Compound & Case & Method & Remark & Result \\
\hline
α-cristobalite SiO$_2$(101) with 4.9 single Si-OH groups per nm² & reaction O-Ni(C5H5)* + N2H4 → O-Ni(NHNH2)* + CpH (co-reactant's ligand exchange; following O-H* + NiCp2 → O-Ni(C5H5)* + CpH; the grafted Ni is bonded to one O of the surface), cell cross-section 1.63 nm² parallel to the surface & rev-vdW-DF2//r2SCAN+rVV10 & not checked against measurements & adsorption energy before reaction (negative if bound) -1.05 eV; overall reaction energy, from separated reactants to separated products 0.61 eV; energy of the adsorbed products relative to the separated reactants, before desorption 0.51 eV; E$_{des}$ (product) 0.09 eV \\
clean In-adatom InN(000$\bar{1}$)-(2×2) surface & reaction C3H8(g) → CH(CH3)2* + H* (dissociative adsorption; CH(CH3)2 goes to the In adatom and H to the N rest atom) at an adatom and the nearest rest atom (bare In and bare N), cell cross-section 1.30 nm² parallel to the surface & r2SCAN+rVV10 & not checked against measurements & adsorption energy before reaction (negative if bound) -0.45 eV; reaction energy relative to the separated reactants -2.29 eV \\
clean GaAs(110) surface & etch step *GaCl + HCl(g) → *GaCl-Cl + H (on 1 As), where Cl is shared with Ga (HCl splitting its H-Cl bond; once the site has reacted with 1 HCl), computational cell spanning 1.35 nm² in the surface plane & r2SCAN+rVV10 & not checked against measurements & reactant adsorption energy (negative if bound) -0.76 eV; reaction energy from separated reactants to product -0.34 eV \\
β-Si$_3$N$_4$(0001) surface terminated with 6.0 F and 6.0 NH per nm² & ligand transfer F* + SiCl(CH3)3 → Cl* + SiF(CH3)3, which hands Cl to a top Si atom (originally bonded to 3 N and 1 F), simulation cell with a 1.50 nm² cross-section parallel to the surface & HSE06-D3(BJ)//r2SCAN+rVV10 & not checked against measurements & adsorption energy before reaction (negative if bound) -0.52 eV; net reaction energy including product desorption, relative to the separated reactants 0.18 eV; ΔE from separated reactants to adsorbed products, prior to desorption -0.42 eV; reaction energy of the product desorption step 0.60 eV \\
H-covered GaN(000-1) & reaction B(C2H5)3(g) + H* → B(C2H5)2* + C2H6(g) (exchange with a surface group; the molecule's C atom bonds to the surface group's H atom, and the rest of the molecule stays on the surface) at a surface N atom, H on three top atoms in four, 1.05 nm² cell & rev-vdW-DF2//r2SCAN+rVV10 & not checked against measurements & adsorption energy before reaction (negative if bound) -0.59 eV; overall reaction energy, from separated reactants to separated products -0.89 eV; energy of the adsorbed products relative to the separated reactants, before desorption -1.18 eV; E$_{des}$ (product) 0.29 eV \\
bare NiO(100) & etch step COF2(g) → COF (on 1 Ni and 1 O) + F (on 2 Ni), with the surface's Ni-O parted (COF2 breaking its C-F bond), 1.38 nm² cell & rev-vdW-DF2//r2SCAN+rVV10 & not checked against measurements; no Hubbard U; the adsorbed state is a chemically bound adduct; the path starts from an adduct & adsorption energy before reaction (negative if bound) -0.85 eV \\
Ge(100)-(2×1) saturated with coadsorbed OH and H (one of each per dimer, OH in a same-side arrangement along the row) & etch step (*Ge)2(*GeH)Ge(OH) + HBr(g) → (*Ge)2(*GeH)GeBr + H2O(g) (HBr replacing OH), Ge with initial-state bonds to O at 1.80 Å and to Ge at 2.44, 2.45 and 2.52 Å, 1.80 Å bond cleaving, in a 1.28 nm² cell & HSE06-D3(BJ)//r2SCAN+rVV10 with a ωB97M-V cluster correction & not checked against measurements; a proton is already shared or passed in the adsorbed state & reactant adsorption energy (negative if bound) -0.92 eV \\
bare rutile TiO2(110) & reaction AlMe3 → AlMe2* + Me* (dissociative adsorption), 1.15 nm² cell & HSE06-D3(BJ)//r2SCAN+rVV10 & not checked against measurements; sensitive to the slab's thickness & adsorption energy before reaction (negative if bound) -1.73 eV; energy change from the separated reactants to the product, at the best site located -2.43 eV \\
hydroxylated α-Al2O3(0001), with 15.3 bridging OH per nm² & reaction O-H* + Al2Me6 → O-Al2Me5* + CH4 (first ligand exchange), 1.37 nm² cell & r2SCAN+rVV10 & not checked against measurements; a bond of the adsorbed molecule has already changed; that state lies past the path's highest saddle & reactant adsorption energy (negative if bound) -1.31 eV \\
HfF$_4$(100) & ligand transfer F* + Sn(acac)2 → acac* + SnF(acac), which hands acac to a top Hf atom (originally bonded to 6 F), simulation cell with a 1.52 nm² cross-section parallel to the surface & ωB97M-V//r2SCAN+rVV10 & not checked against measurements & adsorption energy before reaction (negative if bound) -2.10 eV; net reaction energy including product desorption, relative to the separated reactants -1.40 eV; ΔE from separated reactants to adsorbed products, prior to desorption -1.82 eV; reaction energy of the product desorption step 0.42 eV; ΔE$_{rxn}$ (separated reactants → separated products, lowest-energy surface configuration found) -1.50 eV \\
Ge(001) surface with a 2×1 surface unit cell and Cl termination & reaction GeH2(g) + Cl* → GeH2Cl* (insertion in a surface bond) at a surface Sn atom next to Ge, cell cross-section 2.56 nm² parallel to the surface & ωB97M-V//r2SCAN+rVV10 & not checked against measurements & adsorption energy before reaction (negative if bound) -1.24 eV; reaction energy relative to the separated reactants -2.16 eV \\
(111) face of silicon capped with hydrogen atoms & reaction GeH3(g) + H* → GeH4(g) (abstraction by a radical) at a surface Si atom, cell cross-section 1.15 nm² parallel to the surface & RPBE//r2SCAN+rVV10 & not checked against measurements & adsorption energy before reaction (negative if bound) 0.16 eV; overall reaction energy, from separated reactants to separated products -0.26 eV; energy of the adsorbed products relative to the separated reactants, before desorption -0.16 eV; E$_{des}$ (product) -0.10 eV \\
H-terminated 4H-SiC(0001) (one H per surface Si atom) & etch step (*C)3Si• + HF(g) → (*C)3SiF + H(g) (the dangling bond taking F from HF), computational cell spanning 0.98 nm² in the surface plane & HSE06-D3(BJ)//r2SCAN+rVV10 & not checked against measurements; on the hexagonally stacked one of this polytype's two terraces & reactant adsorption energy (negative if bound) -0.19 eV; energy of the separated products relative to the separated reactants -0.63 eV; reaction energy before product desorption (relative to isolated reactants) -0.43 eV \\